First-principles data

compound & method & heat of formation [eV per atom] \\
\hline
pyrite-type CuS$_{2}$ & DFT-LDA & -0.3 \\